Computed values

r2SCAN+rVV10 gives a surface Ru atom (bonded to 9 Ru, and to S of the adsorbate; level with the adsorbate-free surface's top heavy atom) beside reacted PhSH (split into C6H5S (on Ru) and H (on Ru)) on bare Ru(0001) (coverage 0.99 per nm²) (remark: other products may be lower) a minimum bond distance r_min(Ru–Ru) of 2.59 Å, a largest bond length d(Ru–Ru) of 2.75 Å and a r(Ru_surf–S_ads) of 2.38 Å.